Calculated properties

Calculations on Ag incorporated on the Si sublattice in 4H-CSi (most favourable atomic arrangement for each defect charge) with HSE06 (remark: not checked against measurements) yield a relaxation volume of the defect with charge 0 of 8.7 Å³, a rate of change of formation energy with (001) in-plane biaxial tensile strain at charge 0 of -226 meV/% and a ∂E_form/∂ε for [100] uniaxial loading with free lateral relaxation, tensile strain positive, charge 0 of -89 meV/%.
With HSE06, we obtain for Sb incorporated on the Al sublattice in corundum (Al2O3) (most favourable atomic arrangement for each defect charge) (remark: not checked against measurements) a V_rel (q = -1, E_F = VBM) of 18.2 Å³ and a relaxation volume at charge -1, Fermi level at the bottom of the conduction band of 10.0 Å³.
Calculations on Zn on Ti's site in rock-salt TiN (Fm-3m) with RPBE (remark: not checked against measurements) yield a V_rel of 1.3 Å³, a rate of change of formation energy with (001) in-plane biaxial tensile strain of -32 meV/% and a strain derivative of the defect formation energy under uniaxial tension along [100] of -13 meV/%.
Calculations on Ni on Y's site in cubic Y2O3 (Ia-3) (in its lowest form at each charge) with HSEsol (remark: not checked against measurements) yield a relaxation volume of the defect with charge 0 of -13.7 Å³.
With DD-r²SCAN, we obtain for Pd incorporated on the Hf sublattice in monoclinic HfO2 (most favourable atomic arrangement for each defect charge) (remark: not checked against measurements) a V_rel (q = -1, E_F = VBM) of 4.1 Å³ and a relaxation volume at charge -1, Fermi level at the bottom of the conduction band of 2.8 Å³.
Calculations on O substituting for Pt in an off-center position in tetragonal Pt2Si (I4/mmm) with r2SCAN yield a ΔV_rel, 216-site supercell of -2.8 Å³, a shortest defect–Si distance of 1.73 Å, a distance of the O defect atom from the centre of its site of 0.91 Å and a Q_Bader(O), defect atom of -1.54 e.
With DD-r²SCAN, we obtain for a Zr–H defect pair (Zr(Al)–H(i)) in 2H-AlN (most favourable atomic arrangement for each defect charge) (remark: the pair may not be bound; not checked against measurements) a V_rel (q = +2, E_F = VBM) of 10.6 Å³, a relaxation volume at charge +2, Fermi level at the bottom of the conduction band of 24.7 Å³, a dE_f/dε_∥ ((001) biaxial strain, tension positive, charge state +2, E_F = E_VBM) of -75 meV/%, a minimum ∂E_form/∂ε over orientations, uniaxial tension along [100] with lateral relaxation, charge state +2, Fermi level at E_v of -29 meV/% and a maximum strain derivative of the defect formation energy over orientations, uniaxial tension along [100], charge state +2, Fermi level at the VBM of -26 meV/%.
Calculations on Pt incorporated on the Ti sublattice in C54-Si2Ti with RPBE (remark: not checked against measurements) yield a V_rel of -1.0 Å³, a rate of change of formation energy with (001) in-plane biaxial tensile strain of 6 meV/% and a strain derivative of the defect formation energy under uniaxial tension along [100] of 27 meV/%.
With HSEsol, we obtain for B incorporated on the Si sublattice in zircon-type HfO4Si (most favourable atomic arrangement for each defect charge) (remark: not checked against measurements) a relaxation volume of the defect with charge 0 of -5.8 Å³.
Calculations on a S–F defect pair (S(Si)–F(i)) in Si-I (most favourable atomic arrangement for each defect charge) with r2SCAN yield a V_rel (q = +1, E_F = VBM) of 11.6 Å³, a relaxation volume at charge +1, Fermi level at the bottom of the conduction band of 8.8 Å³, a dE_f/dε_∥ ((001) biaxial strain, tension positive, charge state +1, E_F = E_VBM) of -89 meV/%, a minimum ∂E_form/∂ε over orientations, uniaxial tension along [110] with lateral relaxation, charge state +1, Fermi level at E_v of -113 meV/% and a maximum strain derivative of the defect formation energy over orientations, uniaxial tension along [110], charge state +1, Fermi level at the VBM of 30 meV/%.
With HSE06, we obtain for Sr on Ga's site in beta-Ga2O3 (C2/m) (in its lowest form at each charge) (remark: not checked against measurements) a V_rel (q = -1, E_F = VBM) of 18.1 Å³, a relaxation volume at charge -1, Fermi level at the bottom of the conduction band of 10.7 Å³, a dE_f/dε_∥ ((001) biaxial strain, tension positive, charge state -1, E_F = E_VBM) of -330 meV/% and a strain sensitivity of the charged-state formation energy at the VBM, q = -1, uniaxial tensile stress along [100], signed per unit tensile strain of -68 meV/%.
With r2SCAN, we obtain for a F interstitial in fcc Cu (lowest-energy state along the hop path) (remark: the same calculation in PBEsol missed its lab check) a V_rel of 16.3 Å³.
Calculations on Mg incorporated on the Sn sublattice in cassiterite (O2Sn) (most favourable atomic arrangement for each defect charge) with HSEsol (remark: not checked against measurements) yield a V_rel (q = -2, E_F = VBM) of 1.7 Å³, a relaxation volume at charge -2, Fermi level at the bottom of the conduction band of -15.4 Å³, a dE_f/dε_∥ ((001) biaxial strain, tension positive, charge state -2, E_F = E_VBM) of -50 meV/% and a strain sensitivity of the charged-state formation energy at the VBM, q = -2, uniaxial tensile stress along [100], signed per unit tensile strain of -10 meV/%.
With r2SCAN, we obtain for a Cl interstitial in c-In2O3 (lowest-energy state along the hop path) (remark: not checked against measurements) a V_rel (q = -1, E_F = VBM) of 22.6 Å³ and a relaxation volume at charge -1, Fermi level at the bottom of the conduction band of 17.2 Å³.
With HSE06, we obtain for Sr incorporated on the Ga sublattice in wurtzite GaN (most favourable atomic arrangement for each defect charge) (remark: not checked against measurements) a relaxation volume of the defect with charge 0 of 15.4 Å³, a rate of change of formation energy with (001) in-plane biaxial tensile strain at charge 0 of -323 meV/%, a lowest slope of formation energy vs. tensile strain among defect orientations, uniaxial stress along [100], charge 0 of -115 meV/% and a rate of change of the formation energy with uniaxial-stress tensile strain along [100], q = 0, highest value over orientations of -100 meV/%.
With DD-r²SCAN, we obtain for a vacancy–vacancy defect pair (v(As)–v(Ga)) in zinc-blende AsGa (most favourable atomic arrangement for each defect charge) a relaxation volume of the defect with charge 0 of 0.6 Å³, a rate of change of formation energy with (001) in-plane biaxial tensile strain at charge 0 of -3 meV/%, a lowest slope of formation energy vs. tensile strain among defect orientations, uniaxial stress along [110], charge 0 of -17 meV/% and a rate of change of the formation energy with uniaxial-stress tensile strain along [110], q = 0, highest value over orientations of 14 meV/%.
Calculations on a H–H defect pair (H(i)–H(i)) in wurtzite BeO (P63mc) (most favourable atomic arrangement for each defect charge) with r2SCAN (remark: the pair may not be bound; not checked against measurements) yield a V_rel (q = -2, E_F = VBM) of 13.7 Å³, a relaxation volume at charge -2, Fermi level at the bottom of the conduction band of -2.1 Å³, a dE_f/dε_∥ ((001) biaxial strain, tension positive, charge state -2, E_F = E_VBM) of -396 meV/% and a strain sensitivity of the charged-state formation energy at the VBM, q = -2, uniaxial tensile stress along [100], signed per unit tensile strain of -149 meV/%.
Calculations on Sb incorporated on the Mo sublattice in alpha-MoSi2 with r2SCAN (remark: not checked against measurements) yield a V_rel of 15.3 Å³, a rate of change of formation energy with (001) in-plane biaxial tensile strain of -431 meV/% and a strain derivative of the defect formation energy under uniaxial tension along [100] of -164 meV/%.
With RPBE, we obtain for a Cr substitutional in cubic Au (Fm-3m) (remark: the same calculation in PBEsol missed its lab check) a V_rel of -2.2 Å³, a rate of change of formation energy with (111) in-plane biaxial tensile strain of 10 meV/% and a strain derivative of the defect formation energy under uniaxial tension along [100] of 1 meV/%.
With PBEsol, we obtain for Sc incorporated on the Al sublattice in khatyrkite (Al2Cu) (remark: not checked against measurements) a V_rel of 5.5 Å³, a rate of change of formation energy with (001) in-plane biaxial tensile strain of 0 meV/% and a strain derivative of the defect formation energy under uniaxial tension along [100] of 0 meV/%.
Calculations on In incorporated on the Co sublattice in CaF2-type CoSi2 with r2SCAN (remark: not checked against measurements) yield a V_rel of 18.8 Å³, a rate of change of formation energy with (001) in-plane biaxial tensile strain of -184 meV/% and a strain derivative of the defect formation energy under uniaxial tension along [100] of -58 meV/%.
With HSE06, we obtain for interstitial Sn in beta-Si3N4 (P63/m) (in the lowest form on its migration path) (remark: not checked against measurements) a relaxation volume of the defect with charge 0 of 7.5 Å³.
With RPBE, we obtain for interstitial H diffusion in cubic Co (Fm-3m) (FM state, at the energy maximum along the 3D migration path, H 3-fold coordinated to Co) (remark: rough, from a coarse k-mesh) a V_rel of 2.7 Å³.
With RPBE, we obtain for Pd on Nb's site in Nb (Im-3m) (remark: the same calculation in PBEsol missed its lab check) a V_rel of -3.6 Å³, a rate of change of formation energy with (110) in-plane biaxial tensile strain of 19 meV/% and a strain derivative of the defect formation energy under uniaxial tension along [100] of 11 meV/%.
With r2SCAN, we obtain for the bound C–vacancy pair, with the vacancy on the Os site, in cubic AlOs (Pm-3m) (C coordinated by 2 Al and 3 Os) (remark: rough, from a coarse k-mesh) a V_rel of 6.6 Å³.
With HSE06, we obtain for a vacancy–vacancy defect pair (v(O)–v(Ti)) in anatase (O2Ti) (most favourable atomic arrangement for each defect charge) (remark: energies and stresses disagree on it; not checked against measurements) a V_rel (q = -2, E_F = VBM) of 8.1 Å³ and a relaxation volume at charge -2, Fermi level at the bottom of the conduction band of 8.5 Å³.
With r²SCAN (VASP), we obtain for substitutional Y on the Ga sublattice at an anti-phase boundary on (110) in cubic GaSb (F-43m) (in the q = 0 charge state) a relaxation volume at a bulk-like site far from the fault plane of 25.8 Å³.
Calculations on a missing P atom in zinc-blende InP (most favourable atomic arrangement for each defect charge) with HSE06 yield a V_rel (q = -1, E_F = VBM) of -24.5 Å³, a relaxation volume at charge -1, Fermi level at the bottom of the conduction band of -38.7 Å³, a min. slope of formation energy vs. (001) biaxial tensile strain across orientational variants of the defect, q = -1, E_F = VBM of 19 meV/%, an upper bound over defect orientations of the formation energy change per unit tensile biaxial strain in the (001) plane, charge -1, Fermi level at VBM of 259 meV/%, a minimum ∂E_form/∂ε over orientations, uniaxial tension along [110] with lateral relaxation, charge state -1, Fermi level at E_v of 9 meV/% and a maximum strain derivative of the defect formation energy over orientations, uniaxial tension along [110], charge state -1, Fermi level at the VBM of 128 meV/%.
Calculations on a N interstitial in cubic AlIr (Pm-3m) with r2SCAN yield a ΔV_rel, 216-site supercell of 10.3 Å³, a shortest defect–Ir distance of 1.97 Å and a Q_Bader(N), defect atom of -2.12 e.
With r2SCAN, we obtain for an O interstitial in tetragonal SiZr2 (I4/mcm) a ΔV_rel, 192-site supercell of 8.8 Å³ and a shortest defect–Zr distance of 2.07 Å.
With HSE06, we obtain for a C–H defect pair (C(Ge)–H(i)) in diamond-cubic Ge (Fd-3m) (most favourable atomic arrangement for each defect charge) a relaxation volume of the defect with charge 0 of -10.6 Å³, a rate of change of formation energy with (001) in-plane biaxial tensile strain at charge 0 of 62 meV/%, a lowest slope of formation energy vs. tensile strain among defect orientations, uniaxial stress along [110], charge 0 of -22 meV/% and a rate of change of the formation energy with uniaxial-stress tensile strain along [110], q = 0, highest value over orientations of 83 meV/%.
With DD-r²SCAN, we obtain for a H interstitial in sphalerite-type CdTe (most favourable atomic arrangement for each defect charge) (remark: not checked against measurements) a V_rel (q = -1, E_F = VBM) of -0.4 Å³, a relaxation volume at charge -1, Fermi level at the bottom of the conduction band of -13.7 Å³, a min. slope of formation energy vs. (001) biaxial tensile strain across orientational variants of the defect, q = -1, E_F = VBM of -2 meV/%, an upper bound over defect orientations of the formation energy change per unit tensile biaxial strain in the (001) plane, charge -1, Fermi level at VBM of 6 meV/%, a minimum ∂E_form/∂ε over orientations, uniaxial tension along [110] with lateral relaxation, charge state -1, Fermi level at E_v of -11 meV/% and a maximum strain derivative of the defect formation energy over orientations, uniaxial tension along [110], charge state -1, Fermi level at the VBM of 17 meV/%.